DFT results

formula & system & functional & remark & IR intensity per cell with the field normal to the surface [km/mol] \\
\hline
OH-terminated amorphous SiO2 (4.1 OH nm⁻²) & band of the scissor of CH2 bonded to two C (mixed with the antisymmetric deformation of CH3 bonded to C; one mode per cell) at the reacting site before the step O-H* + O-Si(nPr)Cl2* → (O)2Si(nPr)Cl* + HCl (earlier: Si(nPr)Cl3 binds at O-H and loses Cl as HCl), cell area 1.5 nm² & r2SCAN+rVV10 & not checked against measurements; one small patch, and a learned potential made the glass & 0.0 \\
otherwise H-terminated Si(110) & band of the symmetric B-Cl stretch of Cl bonded to B (mixed with the Si-B stretch of B bonded to two Cl and Si; the higher in wavenumber of 2 such; one mode per cell) at the reacting site after the step BCl3(g) → BCl2* + Cl* (at two bonded surface atoms (bare Si and bare Si)), cell area 1.3 nm² & rev-vdW-DF2 & not checked against measurements; the product may have lower forms & 49 \\